Ge2Se3 in R-3m / r²SCAN+rVV10 / modulus of rigidity 13 GPa / Young modulus 35 GPa; vs observed: Ge2Se3 (amorphous): shear modulus = 8.86 GPa (glass, listed for glass transition range)
Hf5CrSb2 in I4/mcm / r²SCAN / modulus of rigidity 65 GPa / Young modulus 165 GPa
WGa4Mg3Ag8F28 in Pm / r²SCAN / modulus of rigidity 25 GPa / Young modulus 65 GPa
Y11Mg9Cu4 in Cmmm / r²SCAN / modulus of rigidity 22 GPa / Young modulus 58 GPa
Sc2PtGe in P21/m / r²SCAN / modulus of rigidity 57 GPa / Young modulus 145 GPa
Chevrel-phase Mo6BiSe8 / r²SCAN / modulus of rigidity 31 GPa / Young modulus 82 GPa
AgCuZnSnTe4 in I-4 / r²SCAN+rVV10 / modulus of rigidity 19 GPa / Young modulus 52 GPa
Zn2HgMg2Se5 in I-4m2 / r²SCAN+rVV10 / modulus of rigidity 20 GPa / Young modulus 53 GPa